Simulation summary

- low-density amorphous InGaZnO4 (4.75 g/cm³) with one O atom replaced by F, at an O site originally bonded to In at 2.11 Å, In at 2.14 Å, In at 2.26 Å: HISS (remark: a learned potential made the glass; not checked against measurements; one site in one model) reaction energy for filling the oxygen vacancy with ½F2 (charge state 0 → +1, Fermi level at the CBM, negative if favorable) -4.19 eV, reaction energy for filling the oxygen vacancy with ½F2 (charge state +2 → +1, Fermi level at the CBM, negative if favorable) -5.91 eV
- substitutional F at the O site in a-InGaZnO with In:Ga:Zn = 2:1:1, at an O site originally bonded to Zn at 1.94 Å, In at 2.12 Å, In at 2.14 Å, In at 2.19 Å: DD-PBE0 (remark: a learned potential made the glass; not checked against measurements; one site in one model) reaction energy for filling the oxygen vacancy with ½F2 (charge state 0 → +1, Fermi level at the CBM, negative if favorable) -3.97 eV, reaction energy for filling the oxygen vacancy with ½F2 (charge state +2 → +1, Fermi level at the CBM, negative if favorable) -4.96 eV
- N on O's site in amorphous Ga2O3, at an O site originally bonded to Ga at 1.81 Å, Ga at 1.89 Å, Ga at 1.90 Å: HSE (remark: a learned potential made the glass; not checked against measurements, and a related check on crystals missed; one site in one model) reaction energy for filling the oxygen vacancy with ½N2 (charge state 0 → -1, Fermi level at the CBM, negative if favorable) -0.27 eV, reaction energy for filling the oxygen vacancy with ½N2 (charge state +2 → -1, Fermi level at the CBM, negative if favorable) -3.32 eV
- Cl dopant at the O site of amorphous In-Zn-O with cation ratio In:Zn = 2:1, at an O site originally bonded to In at 2.05 Å, In at 2.10 Å, In at 2.20 Å, In at 2.34 Å: r²SCAN (remark: a learned potential made the glass; not checked against measurements; one site in one model; includes a lasting rearrangement of the glass) reaction energy for filling the oxygen vacancy with ½Cl2 (charge state 0 → +1, Fermi level at the CBM, negative if favorable) -2.42 eV, reaction energy for filling the oxygen vacancy with ½Cl2 (charge state +2 → +1, Fermi level at the CBM, negative if favorable) -0.52 eV
- F dopant at the O site of amorphous In-Ga-O with cation ratio In:Ga = 1:2, at an O site originally bonded to Ga at 1.88 Å, Ga at 1.94 Å, Ga at 2.03 Å, Ga at 2.07 Å: DD-PBE0 (remark: a learned potential made the glass; not checked against measurements; one site in one model) reaction energy for filling the oxygen vacancy with ½F2 (charge state 0 → +1, Fermi level at the CBM, negative if favorable) -3.65 eV, reaction energy for filling the oxygen vacancy with ½F2 (charge state +2 → +1, Fermi level at the CBM, negative if favorable) -4.78 eV
- substitutional N at the O site in a-InGaZnO with In:Ga:Zn = 10:1:1, at an O site originally bonded to Ga at 1.84 Å, In at 2.04 Å, In at 2.14 Å: DD-PBE0 (remark: a learned potential made the glass; not checked against measurements, and a related check on crystals missed; one site in one model) reaction energy for filling the oxygen vacancy with ½N2 (charge state 0 → -1, Fermi level at the CBM, negative if favorable) 0.70 eV, reaction energy for filling the oxygen vacancy with ½N2 (charge state +2 → -1, Fermi level at the CBM, negative if favorable) 0.21 eV
- N dopant at the O site of amorphous In-Ga-O with cation ratio In:Ga = 2:1, at an O site originally bonded to Ga at 1.92 Å, Ga at 1.93 Å, In at 2.12 Å, In at 2.17 Å: HISS (remark: a learned potential made the glass; not checked against measurements, and a related check on crystals missed; one site in one model) reaction energy for filling the oxygen vacancy with ½N2 (charge state 0 → -1, Fermi level at the CBM, negative if favorable) -0.92 eV, reaction energy for filling the oxygen vacancy with ½N2 (charge state +2 → -1, Fermi level at the CBM, negative if favorable) -0.95 eV
- substitutional N at the O site in a-InGaZnO with In:Ga:Zn = 5:1:6, at an O site originally bonded to In at 2.03 Å, Zn at 2.05 Å, In at 2.09 Å, Zn at 2.44 Å: HISS (remark: a learned potential made the glass; not checked against measurements, and a related check on crystals missed; one site in one model) reaction energy for filling the oxygen vacancy with ½N2 (charge state 0 → -1, Fermi level at the CBM, negative if favorable) 1.41 eV, reaction energy for filling the oxygen vacancy with ½N2 (charge state +2 → -1, Fermi level at the CBM, negative if favorable) 0.67 eV
- N on O's site in amorphous Ga-Zn oxide (Ga:Zn = 1:1), at an O site originally bonded to Ga at 1.83 Å, Ga at 1.84 Å, Zn at 1.98 Å: HSE (remark: a learned potential made the glass; not checked against measurements, and a related check on crystals missed; one site in one model) reaction energy for filling the oxygen vacancy with ½N2 (charge state 0 → -1, Fermi level at the CBM, negative if favorable) -1.06 eV, reaction energy for filling the oxygen vacancy with ½N2 (charge state +2 → -1, Fermi level at the CBM, negative if favorable) -3.05 eV
- N on O's site in amorphous In-Ga-Zn oxide (In:Ga:Zn = 2:1:2), at an O site originally bonded to Zn at 1.98 Å, In at 2.08 Å, In at 2.09 Å: HSE (remark: a learned potential made the glass; not checked against measurements, and a related check on crystals missed; one site in one model) reaction energy for filling the oxygen vacancy with ½N2 (charge state 0 → -1, Fermi level at the CBM, negative if favorable) 0.83 eV, reaction energy for filling the oxygen vacancy with ½N2 (charge state +2 → -1, Fermi level at the CBM, negative if favorable) 1.03 eV
- substitutional Cl at the O site in a-InGaZnO with In:Ga:Zn = 5:1:3, at an O site originally bonded to Ga at 1.88 Å, In at 2.16 Å, In at 2.18 Å, In at 2.23 Å: HISS (remark: a learned potential made the glass; not checked against measurements; one site in one model) reaction energy for filling the oxygen vacancy with ½Cl2 (charge state 0 → +1, Fermi level at the CBM, negative if favorable) -0.63 eV, reaction energy for filling the oxygen vacancy with ½Cl2 (charge state +2 → +1, Fermi level at the CBM, negative if favorable) -0.39 eV
- substitutional N at the O site in a-InGaZnO with In:Ga:Zn = 1:2:1, at an O site originally bonded to Ga at 1.95 Å, Ga at 1.98 Å, Zn at 2.03 Å, In at 2.16 Å: DD-PBE0 (remark: a learned potential made the glass; not checked against measurements, and a related check on crystals missed; one site in one model) reaction energy for filling the oxygen vacancy with ½N2 (charge state 0 → -1, Fermi level at the CBM, negative if favorable) -0.70 eV, reaction energy for filling the oxygen vacancy with ½N2 (charge state +2 → -1, Fermi level at the CBM, negative if favorable) -1.99 eV
- Cl on O's site in amorphous In-Ga-Zn oxide (In:Ga:Zn = 2:3:1), at an O site originally bonded to Ga at 1.85 Å, Ga at 2.02 Å, In at 2.09 Å: HISS (remark: a learned potential made the glass; not checked against measurements; one site in one model) reaction energy for filling the oxygen vacancy with ½Cl2 (charge state 0 → +1, Fermi level at the CBM, negative if favorable) -1.49 eV, reaction energy for filling the oxygen vacancy with ½Cl2 (charge state +2 → +1, Fermi level at the CBM, negative if favorable) -1.77 eV
- substitutional Cl at the O site in a-InGaZnO with In:Ga:Zn = 4:1:1, at an O site originally bonded to In at 2.12 Å, In at 2.15 Å, In at 2.17 Å, In at 2.20 Å: HSE (remark: a learned potential made the glass; not checked against measurements; one site in one model) reaction energy for filling the oxygen vacancy with ½Cl2 (charge state 0 → +1, Fermi level at the CBM, negative if favorable) -1.61 eV, reaction energy for filling the oxygen vacancy with ½Cl2 (charge state +2 → +1, Fermi level at the CBM, negative if favorable) -0.32 eV
- substitutional F at the O site in a-InGaZnO with In:Ga:Zn = 1:1:4, at an O site originally bonded to Ga at 1.82 Å, Zn at 1.89 Å, Zn at 1.92 Å: HSE06 (relaxed in HSE06) (remark: a learned potential made the glass; not checked against measurements; one site in one model) reaction energy for filling the oxygen vacancy with ½F2 (charge state 0 → +1, Fermi level at the CBM, negative if favorable) -4.31 eV, reaction energy for filling the oxygen vacancy with ½F2 (charge state +2 → +1, Fermi level at the CBM, negative if favorable) -5.01 eV
- N dopant at the O site of amorphous In-Zn-O with cation ratio In:Zn = 1:3, mean over sites: HISS (remark: a learned potential made the glass; not checked against measurements, and a related check on crystals missed; the sites that gave a value needn't be typical) reaction energy for filling the oxygen vacancy with ½N2 (charge state 0 → -1, Fermi level at the CBM, negative if favorable) -0.08 eV, reaction energy for filling the oxygen vacancy with ½N2 (charge state +2 → -1, Fermi level at the CBM, negative if favorable) -0.30 eV